DFT results

| Formula | Case | Functional | Ionization energy [eV] |
|---|---|---|---|
| YZnPS | atomically thin sheet | GAM | 6.10 |